crystal; symmetry; system; functional; result
KAg2PSe4; I222; on the lattice of KAu2PSe4; rSCAN; theoretical band gap Eg 1.11 eV
SrCo2SiGe; I4mm; -; DFT-PBEsol; "second-order elastic constant C33 91.09 GPa; second-order elastic constant C44 81.04 GPa; ν (Hill average) 0.205; isotropic aggregate VP 5.292 km s⁻¹; aggregate shear-wave velocity VS 3.223 km s⁻¹; Debye temperature (elastic) 417.4 K"